{"compound": "Li8N2Te", "space_group": "I41md", "system": "interstitial N, in the growth that favours it most", "method": "r2SCAN with HSE06 band edges", "formation energy with Fermi level in mid gap [eV]": 2.03}